Calculated properties

At the rev-vdW-DF2 level, As₂O₂Te (R3m, No. 160) shows a formation energy of -0.4 eV atom⁻¹.
At the PBE level, Sr₂HfRuO₆ (P4/mmm, No. 123) (remark: doubtful: it includes the strain energy of another functional's geometry) shows a formation energy of -2.7 eV atom⁻¹.